Computed values

FeSi-type OsSi in P213, (110) surface, ending in Si over OsSi by r2SCAN -> workfunction 5.35 eV
Ba$_{14}$LiN$_6$Na$_{14}$ in No. 225, (111) surface plane, terminated by Na (out of 3 Na) over 3 Na and Ba by r2SCAN -> workfunction 2.51 eV
EuCu4Al8 in I4/mmm, (100) surface, ending in EuAl4 over Al by r2SCAN -> workfunction 3.90 eV
Gd2Tl in P63/mmc, (11-20) surface, ending in Gd2Tl over Gd2Tl by r2SCAN -> workfunction 3.36 eV
Sc2Sb in P4/nmm, (110) surface, ending in Sc over ScSb by r2SCAN -> workfunction 3.07 eV
CuHfSi$_4$Zr in No. 63, (001) surface plane, terminated by CuHfSi4Zr over CuHfSi4Zr by r2SCAN -> workfunction 4.38 eV
MnFe3Si8 in P4/mmm, (001) surface, ending in Si over Fe, Si, Si, Fe, Si, Si and Fe by r2SCAN -> workfunction 4.93 eV
Nb$_4$NiSi in No. 124, (100) surface plane, terminated by Nb over Nb and Si by r2SCAN -> workfunction 3.83 eV